Compound, System, Functional, Remark, Result
interstitial H in a stack of monoclinic HfO2(010) between TiN(001) electrodes with 3.7 more O per nm², "2.2 Å from the electrode's outer plane at interface 1, 9.4×10¹³ per cm²", r2SCAN, one site in one model; not checked against measurements, formation energy at the electrode's Fermi level (against H2 molecules) 0.07 eV
oxygen vacancy in TiN(001)/monoclinic ZrO2(010)/TiN(001) capacitor stack with 5.5 nm⁻² of additional oxygen, "interface 1, m-ZrO2 side, 4.4 Å from the electrode's surface plane, site bonded to 4 Zr, 9.2×10¹³ /cm²", r2SCAN, one site in one model; only metastable here; not checked against measurements, "formation energy at the electrode's Fermi level (against O2 molecules) 6.17 eV; scavenging energy to move this site's O into the electrode (negative if favourable) (on an inner site of the electrode's N, which is pushed towards the interface or into it) 5.31 eV; scavenging energy to move this site's O into the electrode (negative if favourable) (in a vacancy of N that the electrode already has) 1.32 eV; energy to move this site's O to the nearer interface (negative if favourable) 4.24 eV"
"La-for-Hf substitution in a metal-insulator-metal structure (TiN(111) electrodes, orthorhombic Hf0.5Zr0.5O2, 5.6 excess O per nm²)", "in orthorhombic Hf0.5Zr0.5O2, 7.7 Å from the outermost electrode plane at interface 1, site coordinated by 7 O, areal density 6.3×10¹³ cm⁻²", HSE06, one site in one model; includes a false magnetism of the electrode; far spins add noise; a hybrid's energy for a metal is a doubtful reference; not checked against measurements, formation energy at the electrode's Fermi level (against double hcp La and hcp Hf) 0.29 eV